Al1 Sb1 Se3 (space group P3m1), titanium substitutional on antimony, 25% Ti; r2SCAN+rVV10 (remark: doubtful); total spin moment m_s of the cell 1 μB; largest single-site spin moment (m_max) 0.890 μB
CrSBr (chromium thiobromide) (space group Pmmn), neutral vacancy on the chromium sublattice, 36-atom cell; rVV10; total spin moment m_s of the cell 30 μB; largest single-site spin moment (m_max) 2.679 μB
Al6 As2 P1 Sb3 (space group P3m1), neutral vacancy on the antimony sublattice (site 2 of 3), 48-atom cell; DFT-LDA (remark: doubtful: the moment doesn't fit the electron count, so bands are partly filled on this k-mesh); total spin moment m_s of the cell 0.671 μB; largest single-site spin moment (m_max) 0.164 μB
Al1 Ga1 In1 P3 (space group Cm), neutral vacancy on the gallium sublattice, 36-atom cell; PBE0 (remark: doubtful); total spin moment m_s of the cell 3 μB
hexagonal lanthanum sesquioxide, arsenic substitutional on oxygen (4-fold site), 1 in 18; r2SCAN+D3(BJ); total spin moment m_s of the cell 1 μB; largest single-site spin moment (m_max) 0.417 μB
orthorhombic magnesium silicon nitride (space group Pna21), oxygen substitutional on nitrogen (site 1 of 2), 12.5% O; GGA-PBE; total spin moment m_s of the cell 1 μB; largest single-site spin moment (m_max) 0.219 μB
ordered Sc0.6In0.2Al0.2N (space group R3m), mercury substitutional on aluminum, 1 in 4; DFT-LDA (remark: doubtful); total spin moment m_s of the cell 0.354 μB; largest single-site spin moment (m_max) 0.048 μB
Al1 Ga1 O3 (space group R3c), neutral vacancy on the aluminum sublattice, 40-atom cell; DFT-LDA; total spin moment m_s of the cell 3 μB; largest single-site spin moment (m_max) 0.452 μB
Co3Sn2S2 (space group R-3m), neutral Sn-on-Co antisite, 28-atom cell; GGA-PBEsol (remark: doubtful: the moment doesn't fit the electron count, so bands are partly filled on this k-mesh); total spin moment m_s of the cell 4.095 μB; largest single-site spin moment (m_max) 0.419 μB
La2 O9 Si3 (space group P63/m), boron substitutional on silicon, 1 in 6; DFT-LDA; total spin moment m_s of the cell 0.999 μB; largest single-site spin moment (m_max) 0.299 μB
O6 Si2 Ti1 (space group C2), silver substitutional on titanium, 1 in 4; GGA-PBEsol; total spin moment m_s of the cell 1 μB; largest single-site spin moment (m_max) 0.142 μB
ordered ZnS0.6Se0.4 (space group Cm), gallium substitutional on zinc (site 3 of 5), 6.67% Ga; GGA-PBE (remark: doubtful: the moment doesn't fit the electron count, so bands are partly filled on this k-mesh); total spin moment m_s of the cell 0.838 μB; largest single-site spin moment (m_max) 0.224 μB
Bi1 Sb1 Te3, lead substitutional on antimony in a sheet, under +3% of biaxial strain in its plane, 25% Pb; r²SCAN (remark: doubtful: the moment doesn't fit the electron count, so bands are partly filled on this k-mesh); total spin moment m_s of the cell 0.778 μB; largest single-site spin moment (m_max) 0.080 μB
CdHfO3 (space group R3c), neutral Cd vacancy, 70-atom cell; r²SCAN (remark: doubtful: the moment doesn't fit the electron count, so bands are partly filled on this k-mesh); total spin moment m_s of the cell 1.445 μB; largest single-site spin moment (m_max) 0.078 μB
Zn2HgSeTe2 (space group P3m1), Ga substituting for Zn (next to 3 Se and 1 Te), 1 in 8; mBJ (remark: doubtful: the moment doesn't fit the electron count, so bands are partly filled on this k-mesh); total spin moment m_s of the cell 0.556 μB; largest single-site spin moment (m_max) 0.168 μB
K3 Nb1 O9 Ta2 (space group P4/mmm), neutral fluorine interstitial, 30-atom cell; GGA-PBEsol; total spin moment m_s of the cell 1 μB; largest single-site spin moment (m_max) 0.477 μB
Hf1 S4 Sn1 (space group P-3m1), nitrogen substitutional on sulfur (next to 3 Hf), 1 in 16; optB88-vdW (remark: doubtful); total spin moment m_s of the cell 0.430 μB; largest single-site spin moment (m_max) 0.141 μB
vacancy-ordered double perovskite cesium chlorostannate, chromium substitutional on tin, 1 in 4; GGA-PBE; total spin moment m_s of the cell 2 μB; largest single-site spin moment (m_max) 1.928 μB
Mo1 S1 Se1, bismuth substitutional on molybdenum (next to 4 S and 2 Se) in a sheet, 8.33% Bi; GGA-PBEsol; total spin moment m_s of the cell 1 μB; largest single-site spin moment (m_max) 0.229 μB
ordered K0.5Na0.5MgF3 (space group P4/mmm), oxygen substitutional on fluorine (2-fold site), 8.33% O; mBJ; total spin moment m_s of the cell 1 μB; largest single-site spin moment (m_max) 0.861 μB
SbI3 (antimony(III) iodide) (space group P-31m), neutral vacancy on the iodine sublattice, 24-atom cell; PBE+D3(BJ); total spin moment m_s of the cell 0.979 μB; largest single-site spin moment (m_max) 0.119 μB
Föppl-structure dilithium peroxide, neutral vacancy on the lithium sublattice (site 2 of 2), 32-atom cell; r²SCAN; total spin moment m_s of the cell 1 μB; largest single-site spin moment (m_max) 0.141 μB
Hf1 S1 Se1 (space group P-3m1), neutral vacancy on the sulfur sublattice, 24-atom cell; r2SCAN+D3(BJ) (remark: doubtful: the moment doesn't fit the electron count, so bands are partly filled on this k-mesh); total spin moment m_s of the cell 1.718 μB; largest single-site spin moment (m_max) 0.241 μB
Ta3SbO10 (space group Pm), N substituting for O (site 1 of 10), 10% N; WC; total spin moment m_s of the cell 1 μB; largest single-site spin moment (m_max) 0.696 μB
O9 Pb3 Sn1 Ti2 (space group P4mm), neutral vacancy on the titanium sublattice (site 2 of 2), 30-atom cell; r²SCAN (remark: doubtful: the moment doesn't fit the electron count, so bands are partly filled on this k-mesh); total spin moment m_s of the cell 1.258 μB; largest single-site spin moment (m_max) 0.738 μB
alpha-gallium sesquioxide (space group R-3c), gadolinium substitutional on gallium, 1 in 16; GGA-PBEsol; total spin moment m_s of the cell 7 μB; largest single-site spin moment (m_max) 6.768 μB
C7 Si1 (space group P-42m), neutral vacancy on the silicon sublattice, under +0.8% of biaxial strain in the (001) plane, 32-atom cell; GGA-PBE; total spin moment m_s of the cell 2 μB; largest single-site spin moment (m_max) 0.173 μB
ordered Mg0.5Zn0.5S0.75Se0.25 (space group P3m1), antimony substitutional on sulfur (next to 1 Mg and 3 Zn), under +1.6% of biaxial strain in the (0001) plane (on the ordered crystal's own axes), 8.33% Sb; r²SCAN (remark: doubtful: the moment doesn't fit the electron count, so bands are partly filled on this k-mesh); total spin moment m_s of the cell 0.781 μB; largest single-site spin moment (m_max) 0.208 μB
Ga1 In1 O3 (space group R32), zinc substitutional on indium, 1 in 8; GGA-PBEsol; total spin moment m_s of the cell 0.999 μB; largest single-site spin moment (m_max) 0.087 μB
Cd1 Cl1 H1 O1 (space group P63mc), silver substitutional on cadmium, 1 in 8; GGA-PBEsol; total spin moment m_s of the cell 0.998 μB; largest single-site spin moment (m_max) 0.390 μB
ordered MoS0.75Se0.5Te0.75 (space group P3m1), iron substitutional on molybdenum (site 2 of 4), 1 in 12; PBE+D3(BJ) (remark: doubtful: the moment doesn't fit the electron count, so bands are partly filled on this k-mesh); total spin moment m_s of the cell 1.638 μB; largest single-site spin moment (m_max) 1.264 μB
ordered W0.5Mo0.5O3 (space group P4mm), nitrogen substitutional on oxygen (next to 1 W), 8.33% N; GGA-PBEsol; total spin moment m_s of the cell 1 μB; largest single-site spin moment (m_max) 0.387 μB